| formula | symmetry | system | method | volume per atom [Å³ per atom] |
|---|---|---|---|---|
| tetragonal palladium dioxide | I4_1/amd, #141 | -1.5% uniaxial strain along [001] | DFT-PBE | 12.8 |
| tetragonal Ca2Cl6CsRb | P4/mmm, #123 | - | DFT-PBEsol | 30.4 |